Simulation summary

A (101)-oriented film of Ni$_4$Co$_2$Zr (about 11 Å thick (on the ordered crystal's own axes), with Pt for the outermost Ni) was studied in PBEsol+DMFT, where its long-time d-shell moment in the paramagnet (maximum over sites) equals 0.912 Bohr magnetons, its largest instantaneous d-shell magnetic moment equals 1.660 Bohr magnetons and its quasi-particle mass in units of the bare band mass equals 2.049.

Within DFT-PBEsol, tetragonal BaSrCa4P2Sb2 (I4mm, No. 107) is found to have a conduction-band effective mass of 0.48 m0.

Within PBEsol+D3(BJ), Ca2CdBi2 (Cmc21) (remark: doubtful: it includes the strain energy of another functional's geometry) is found to have a formation energy per atom of -0.67 eV atom⁻¹.

Within DFT (LDA), the In$_2$CuPSe$_2$(100) surface (I-4m2) (6.2 Å film) is found to have a computed band gap of 0.00 eV.